Computed values

Within TASK on r2SCAN geometries, 4H-SiC (P63mc) with V on 6.25% of the Si sites (3.0×10²¹ cm⁻³) (periodic array of neutral dopants, site beside 4 C (quasi-cubic), at the undoped r2SCAN lattice, no spin-orbit coupling) (remark: not checked against measurements) is found to have a mean energy of the second-lowest majority-spin V d level in the conduction band (above the valence band edge) of 5.09 eV, a bottom of the second-lowest majority-spin V d level in the conduction band (above the valence band edge) of 4.26 eV, a top of the second-lowest majority-spin V d level in the conduction band (above the valence band edge) of 5.87 eV, a filling of the second-lowest majority-spin V d level in the conduction band of 0.0 % and a share on V of the second-lowest majority-spin V d level in the conduction band of 33 %.